DFT results

pristine AlN(10-10), surface Al atom (bonded to 3 N, and to N of the adsorbate; 0.1 Å above the adsorbate-free surface's top heavy atom; one of 3 alike) beside reacted ZrCp(NMe2)3 (split into C9H17N2Zr (on Al and N) and C2H6N (on Al)), coverage 0.59 per nm² by r2SCAN ΔSCF on r2SCAN+rVV10 geometries (remark: its lab check passed, but had no case like this; its calibration, in a metal, may not carry over; other products may be lower) → Al 2p3/2 core-level binding energy (CLBE, from the surface's pre-adsorption vacuum level, aligned to one measured peak) 77.54 eV
bare Al(111) surface, surface Al atom (bonded to 6 Al, and to F of the adsorbate; 0.3 Å above the adsorbate-free surface's top heavy atom) beside reacted MoF6 (split into F4Mo (on Al) and 2 × F (on Al)), coverage 0.91 per nm² by PBEsol ΔSCF on r2SCAN+rVV10 geometries (remark: its lab check passed, but had no case like this; other products may be lower) → binding energy of the Al 2p3/2 photoemission line (zero at the Fermi level, calibrated using one measured line) 72.88 eV, Al 2p3/2 BE shift from the substrate signal 0.24 eV